Calculated properties

compound & space group & system & method & result \\
\hline
B2 ruthenium aluminide & No. 221 & (110)-plane biaxial strain: -0.8% & HSE06 & density of states N(E) averaged over approximately E$_F$ ± 0.2 eV 0.617 states/eV per atom; Fermi-surface average of v$_F$ 6.822 10⁵ m/s; total energy per atom referenced to zero strain 2.368 meV/atom; average in-plane stress (tensile positive) -3.690 GPa \\
hexagonal CoCuP$_2$Sr$_2$ & No. 187 & - & r2SCAN & density of states N(E) averaged over approximately E$_F$ ± 0.2 eV 0.645 states/eV per atom; G$_H$ 45.35 GPa; E$_{VRH}$ 114.5 GPa; second-order elastic constant C$_{11}$ 159.9 GPa; second-order elastic constant C$_{12}$ 60.09 GPa; second-order elastic constant C$_{13}$ 43.54 GPa \\
cubic AlIrMgRh & No. 216 & - & LDA & density of states N(E) averaged over approximately E$_F$ ± 0.2 eV 0.256 states/eV per atom; Fermi-surface average of v$_F$ 9.619 10⁵ m/s \\
trigonal Ga$_2$LaMgNi$_2$ & No. 164 & - & vdW-DF3-opt2 & density of states N(E) averaged over approximately E$_F$ ± 0.2 eV 0.630 states/eV per atom \\